[HSE06] CuAu-I-type MnPt, +2.25% axial strain along [100] at fixed cross-section: strain-induced change in total energy = 6.028 meV atom⁻¹, uniaxial tensile stress (negative in compression) = 5.354 GPa
[PET-OMAD-S (machine-learned potential)] B2 RuGa [Pm-3m], +1.5% biaxial strain in the (001) plane: strain-induced change in total energy = 5.190 meV atom⁻¹, average in-plane normal stress (+ tensile, − compressive) = 4.084 GPa
[SevenNet-0 (machine-learned potential)] USn3 [P4/mmm], +4.5% biaxial strain in the (110) plane: strain-induced change in total energy = 28.98 meV atom⁻¹, average in-plane normal stress (+ tensile, − compressive) = 4.265 GPa
[PET-MAD-S 1.6 (machine-learned potential)] Al2SrCa2As4 [C2/m], under +6.75% shear between [001] and [010]: strain-induced change in total energy = 5.197 meV atom⁻¹, shearing stress (τ) = 0.723 GPa
[PBEsol] SnRhTe [P2_1/c], -1.5% equibiaxial strain in (010): strain-induced change in total energy = 6.681 meV atom⁻¹, average in-plane normal stress (+ tensile, − compressive) = -3.211 GPa
[PET-OMat-S (machine-learned potential)] Pd5Zr3 [P4/mmm], +2.25% axial strain along [110] at fixed cross-section: strain-induced change in total energy = 6.481 meV atom⁻¹, uniaxial tensile stress (negative in compression) = 5.041 GPa
[r2SCAN] CdSc2Zr [P4/mmm], +1.5% biaxial strain in the (001) plane (remark: doubtful): strain-induced change in total energy = 1.918 meV atom⁻¹
[SevenNet-l3i5 (machine-learned potential)] PtPdNi2SiGe3 [Pm], -2.4% uniaxial strain along [001], other dimensions held: strain-induced change in total energy = 4.316 meV atom⁻¹, uniaxial tensile stress (negative in compression) = -3.980 GPa
[PET-MAD-S 1.6 (machine-learned potential)] Au2Ag6Bi [Immm], +2.25% shear strain between [100] and [001]: strain-induced change in total energy = 0.796 meV atom⁻¹, shearing stress (τ) = 0.600 GPa
[EAM (force field)] Pd6FeMg [P4/mmm], -2% equibiaxial strain in (001): strain-induced change in total energy = 5.312 meV atom⁻¹, average in-plane normal stress (+ tensile, − compressive) = -3.035 GPa
[r2SCAN] Cr2MoGe [Ama2], -3% biaxial strain parallel to (010), zero out-of-plane strain (remark: doubtful): strain-induced change in total energy = 47.10 meV atom⁻¹
[MEAM (force field)] CoCr8 [I4/mmm], +1.2% strain applied along the [100] axis: strain-induced change in total energy = 1.121 meV atom⁻¹, uniaxial tensile stress (negative in compression) = 2.496 GPa
[PET-OMAD-S (machine-learned potential)] Al5CuRu4 [P4/mmm], +3% axial strain along [100] at fixed cross-section: strain-induced change in total energy = 9.534 meV atom⁻¹, uniaxial tensile stress (negative in compression) = 7.555 GPa
[LDA] W4Se5Te3 [P3m1], +2% biaxial strain parallel to (0001), zero out-of-plane strain: strain-induced change in total energy = 10.94 meV atom⁻¹, average in-plane normal stress (+ tensile, − compressive) = 3.992 GPa
[CHGNet 0.3.0 (machine-learned potential)] CuAu-ordered InGaP2 [P-4m2], -2.4% biaxial strain in the (001) plane: strain-induced change in total energy = 3.425 meV atom⁻¹, average in-plane normal stress (+ tensile, − compressive) = -1.069 GPa
[r2SCAN] Sn2In6Ag2AuCu5 [Fmm2], +2.4% equibiaxial strain in (010) (remark: doubtful): strain-induced change in total energy = 6.222 meV atom⁻¹
[r2SCAN] In2TeSe [Fmmm], -2.25% biaxial strain parallel to (010), zero out-of-plane strain: strain-induced change in total energy = 7.209 meV atom⁻¹, average in-plane normal stress (+ tensile, − compressive) = -1.707 GPa
[r2SCAN] Cr4W4Ta [I4/mmm], +2% equibiaxial strain in (001) (remark: doubtful): strain-induced change in total energy = 17.82 meV atom⁻¹
[MEAM (force field)] Pd2V [Immm], +2% equibiaxial strain in (010): strain-induced change in total energy = 5.166 meV atom⁻¹, average in-plane normal stress (+ tensile, − compressive) = 2.723 GPa
[MACE-MPA-0 (machine-learned potential)] Ni2SiO4 [Fd-3m], +1% biaxial strain in the (001) plane: strain-induced change in total energy = 2.388 meV atom⁻¹, average in-plane normal stress (+ tensile, − compressive) = 3.886 GPa
[PET-OMat-S (machine-learned potential)] Ti3HfO8 [Cm], +1% equibiaxial strain in (001): strain-induced change in total energy = 1.872 meV atom⁻¹, average in-plane normal stress (+ tensile, − compressive) = 2.428 GPa
[PET-OMAD-S (machine-learned potential)] WNbC2 [Pmm2], +1% strain applied along the [100] axis: strain-induced change in total energy = 1.961 meV atom⁻¹, uniaxial tensile stress (negative in compression) = 5.873 GPa
[r2SCAN] HfV3O6 [R-3], -2.4% biaxial strain in the (0001) plane, other dimensions held (remark: doubtful: two programs disagree under PBEsol): strain-induced change in total energy = 16.87 meV atom⁻¹
[CHGNet 0.3.0 (machine-learned potential)] AlFe4VSi2 [R3m], -2.4% axial strain along [0001] at fixed cross-section: strain-induced change in total energy = 6.771 meV atom⁻¹, uniaxial tensile stress (negative in compression) = -8.255 GPa
[PET-OMat-S (machine-learned potential)] Ni2PtCoSi5 [Imm2], +1.5% equibiaxial strain in (001): strain-induced change in total energy = 2.115 meV atom⁻¹, average in-plane normal stress (+ tensile, − compressive) = 1.650 GPa
[PBEsol] η-AuSn4 [Ccce], +2% uniaxial strain along [010] (remark: doubtful): strain-induced change in total energy = 1.126 meV atom⁻¹
[SevenNet-0 (machine-learned potential)] Ga2Pd5Sr [Immm], -1.2% equibiaxial strain in (100): strain-induced change in total energy = 2.186 meV atom⁻¹, average in-plane normal stress (+ tensile, − compressive) = -1.619 GPa
[OFR2] antiperovskite SnCa3O, +1.5% biaxial strain parallel to (110), zero out-of-plane strain: strain-induced change in total energy = 3.602 meV atom⁻¹, average in-plane normal stress (+ tensile, − compressive) = 2.259 GPa
[PBEsol] IrCoV2Si2 [P-4m2], -1% strain applied along the [110] axis: strain-induced change in total energy = 0.940 meV atom⁻¹, uniaxial tensile stress (negative in compression) = -2.080 GPa
[HSEsol] Ni2Ca2O5 [P4/mmm], +3.6% equibiaxial strain in (110): strain-induced change in total energy = 26.98 meV atom⁻¹, average in-plane normal stress (+ tensile, − compressive) = 10.81 GPa
[PBEsol] Al2InScN4 [P3m1], -2% strain applied along the [0001] axis: strain-induced change in total energy = 3.261 meV atom⁻¹, uniaxial tensile stress (negative in compression) = -3.803 GPa
[PBE0-1/3] stannite Cu2ZnGeSe4 [I-42m], +2.25% biaxial strain in the (110) plane, other dimensions held: strain-induced change in total energy = 10.14 meV atom⁻¹, average in-plane normal stress (+ tensile, − compressive) = 3.142 GPa